First-principles data

YSb on AlGaSb2(001) | r2SCAN with HSE06 band edges (remark: this method failed a lab check: a barrier's change between two contacts on one III–V crystal; this method failed a lab check: a barrier's change between two nitrides or other such compounds on Si or Ge) | electron barrier: 0.85 eV | hole barrier: 0.00 eV
Mo2C (111)–Ca (001) interface | r2SCAN+rVV10 | work of separation: 2.23 J/m² | work of adhesion (at most twice the metal's surface energy): 1.10 J/m² | contact angle: 0 degrees | spacing: 1.55 Å
single-layer h-BN supported on NiSi2 (111) | r2SCAN+rVV10 | unrelaxed work of separation: 0.297 J/m² | spacing: 3.399 Å | work function of the contact: 4.638 eV | change of vacuum level on adding the sheet: -0.470 eV
tetragonal FePt (001) with an orthorhombic Pd3Te2 (010) overlayer | r2SCAN+rVV10 | work of separation: 3.29 J/m² | shortest distance across: 2.69 Å | contact potential: 0.40 eV
Fm-3m SrSe(100) on P-3m1 HfS2(0001) | r2SCAN+rVV10 with HSE06 band edges | valence offset (film less substrate): 1.43 eV | conduction offset (film less substrate): 2.52 eV
tetragonal CuGaTe2 (103) with a rhombohedral Y2C (0001) overlayer | r2SCAN+rVV10 (remark: this method failed a lab check: work of separation) | work of separation: 2.22 J/m²
In0.25Al0.75As0.375P0.625/Ge on GaAs(110) | HSE06 with spin–orbit coupling | hole barrier from the first layer into the second: -1.283 eV | calculated first layer's gap: 2.006 eV | calculated second layer's gap: 0.711 eV
tetragonal CuGaSe2 (101) deposited on tetragonal AgGaS2 (101) | HSE06 (remark: not checked against measurements) | valence offset (film less substrate): 0.91 eV | conduction offset (film less substrate): 0.01 eV
polar orthorhombic hafnia-type HfO2 (100)–Cu (111) interface | r2SCAN+rVV10 | spacing: 1.73 Å
Im-3 IrP3(100) on I41/amd BaCu2O2(001) | r2SCAN+rVV10 | work of separation: 1.62 J/m² | shortest distance across: 1.59 Å | interface dipole: 3.21 eV
Be on Ge(001) | r2SCAN with HSE06 band edges | electron barrier: 0.68 eV | hole barrier: -0.03 eV
single-layer GeSe supported on Sb (0001) | r2SCAN+rVV10 with HSE06 band edges (remark: this method failed a lab check: a barrier's change between two contacts, against spectra) | electron barrier: 0.995 eV | hole barrier: 0.875 eV
InP/In0.875Ga0.125As0.375P0.625 on InP(110) | HSE06 with spin–orbit coupling | electron barrier from the first layer into the second: -0.170 eV | hole barrier from the first layer into the second: -0.220 eV | calculated first layer's gap: 1.384 eV | calculated second layer's gap: 0.994 eV
Y in place of Ni at the interface of NiSi(001) on Si(001), 1.12×10¹⁴ per cm² | HSE06 (remark: another sort of site lies lower; the contact is strongly strained; an idealized interface; the same calculation in r2SCAN failed its lab check) | energy relative to the main interface site (in place of Ni, in the interface): 0.00 eV | energy relative to the main interface site (in place of Ni, in the interior of NiSi): 3.52 eV
K0.5Ag0.5TaO3/K0.5Na0.5NbO3 on K0.5Ag0.5TaO3(001) | a dielectric-dependent hybrid with spin–orbit coupling | hole barrier from the first layer into the second: 0.096 eV | calculated first layer's gap: 3.584 eV | calculated second layer's gap: 3.019 eV
cubic Ag (110) with an orthorhombic YScO3 (001) overlayer | r2SCAN+rVV10 (remark: this method missed its lab check) | electronic permittivity of the film along the normal: 4.44
HfS2/PdSe2 heterobilayer | r2SCAN+rVV10 with HSE06 band edges (remark: this method failed a lab check: barrier for holes) | hole barrier from the lower sheet into the upper: 0.835 eV
P-3m1 ZrS2(0001) on Pmc21 InGaN2(010) [wurtzite (10-10)] | r2SCAN+rVV10 | work of separation: 0.58 J/m² | shortest distance across: 2.60 Å | interface dipole: 0.35 eV
monoclinic GdTaO4 (001) with a tetragonal ZrO2 (100) overlayer | r2SCAN+rVV10 | work of separation: 1.84 J/m² | shortest distance across: 1.94 Å | interface dipole: -1.23 eV
P-3m1 SrMg2Sb2(10-11) on P21/c Bi2O3(010) | r2SCAN+rVV10 with HSE06 band edges | valence offset (film less substrate): 2.17 eV
cubic KHgF3 (100) covered by rhombohedral Ti8C5 (0001) | r2SCAN+rVV10 with HSE06 band edges (remark: this method failed a lab check: a barrier's change between two metals on one substrate) | electron barrier: -0.41 eV | hole barrier: 2.58 eV
cubic InP (110) with a monoclinic BiScO3 (010) overlayer | r2SCAN+rVV10 | work of separation: 0.97 J/m² | shortest distance across: 2.11 Å | interface dipole: -1.19 eV
amorphous Zr0.6Sc0.4O1.8 on 4H-SiC | r2SCAN with hybrid band edges (remark: a learned potential made the glass) | hole barrier: 2.12 eV
single-layer WSe2 channel with an amorphous Zr0.8Ta0.2O2.1 dielectric | r2SCAN (remark: a learned potential made the glass; this method failed its lab check) | insulator density: 5.717 g/cm³ | insulator's optical permittivity: 4.377
TiSi/O-terminated diamond (100) | r2SCAN | interface energy: -4.66 J/m²
rhombohedral Bi2Te3 (0001) with a trigonal Pr2O3 (0001) overlayer | r2SCAN+rVV10 | work of separation: 0.30 J/m² | shortest distance across: 3.23 Å | interface dipole: -0.02 eV
rhombohedral TiNb3O6 (10-11) deposited on cubic GaP (110) | r2SCAN+rVV10 with HSE06 band edges | valence offset (film less substrate): -0.14 eV | conduction offset (film less substrate): -1.00 eV
I-42d CdSnAs2(110) on Fm-3m PbSe(110) | r2SCAN+rVV10 with HSE06 band edges | valence offset (film less substrate): -0.05 eV
ReW deposited on amorphous ZrO2 | r2SCAN (remark: a learned potential made the glass; this method failed a lab check: effective work function on HfO₂) | effective work function: 4.155 eV
VH2/GaN (0001) | r2SCAN | interface energy: 1.48 J/m²
I-42d CuInSe2(110) on P-4m2 InGaP2(100) [zincblende (110)] | HSE06 (remark: not checked against measurements) | valence offset (film less substrate): 0.16 eV | conduction offset (film less substrate): -0.90 eV
SiGe (65.625% Ge)/SiGe (81.25% Ge) on Si0.25Ge0.75(001) | HSE06 with spin–orbit coupling | electron barrier from the first layer into the second: 0.168 eV | hole barrier from the first layer into the second: -0.121 eV | calculated first layer's gap: 0.886 eV | calculated second layer's gap: 0.932 eV